First-principles data

Crystal & Space group & Method & Wavenumber of the lowest-lying optical phonon at the Brillouin zone centre (negative if imaginary) [cm⁻¹] & Electron-phonon coupling strength λ & Electron MFP at 300 K [nm] \\
\hline
Al$_{3}$CoY$_{2}$ & Cm & PBEsol & 89.03 & 0.658 & 2.290 \\